amorphous Si2N2O with 1.7 NH2, 3.4 OH and 3.4 NH per nm², O atom (bonded to N of the surface; accepting an H bond from O) of reacted O3 (split into O2 (on Si) and H2NO (with NH2 from the slab, with no bond to the surface)), coverage 0.85 per nm² by r2SCAN+rVV10 (remark: one small patch, and a learned potential made the glass; the surface is metastable, as it has a lower form; other products may be lower) -> d(O–N_surf) 1.25 Å, r(H···A) as hydrogen-bond acceptor from O–H 1.92 Å, z coordinate relative to the highest non-hydrogen atom of the slab without adsorbate 0.8 Å